Computed values

compound	space group	functional	computed photon energy of the first bright exciton (counted from G0W0's gap) [eV]
CsBeF3	Pnma	the Bethe-Salpeter equation (on r2SCAN's bands, from G0W0's gap)	10.12